Simulation summary

Formula	System	Theory	Remark	Site-projected moment of Ti (Hirshfeld scheme) [μB]	net magnetic moment (spin) [μB]
1T-HfS2 monolayer, free-standing, with adjacent upper-face and lower-face S vacancies at minimum separation and one Ti atom	at the transition state for passing through	r2SCAN+rVV10	the spin state depends on the k-mesh; the highest hop lies on one face, not in the crossing	1.59	0
one titanium atom on a free-standing, defect-free graphene sheet	at the transition state for passing through	r2SCAN+rVV10	the spin state depends on the k-mesh	0.29	2
one titanium atom on an unsupported, defect-free monolayer of InSe	at the transition state for passing through	r2SCAN+rVV10	the spin state depends on the k-mesh; the highest hop lies on one face, not in the crossing	2.38	2
isolated Ti atom on suspended defect-free single-layer 2H-MoS2, strained 6% biaxially in tension	at the transition state for passing through	r2SCAN+rVV10	the spin state depends on the k-mesh; the highest hop lies on one face, not in the crossing	1.96	2